formula & space group & functional & remark & result \\
\hline
Ti6CrFe5N2 & Imma & r²SCAN & - & maximum local magnetic moment 2.40 μ_B; net magnetization 0.41 T; absolute spin polarisation at the Fermi level 61 % \\
lithium aluminum chromium oxide (Li3AlCrO5) & Pna21, orthorhombic & r²SCAN+U & the magnetic order is undecided & maximum local magnetic moment 1.50 μ_B; net magnetization 0.23 T; energy by which FM order is favored over the best competing order 0.0 meV per magnetic atom \\